[PET-OMat-S (machine-learned potential)] Zn4S3Te [P3m1], (11-20) surface plane, thickness t = 5.9 Å: surface energy = 0.27 J/m^2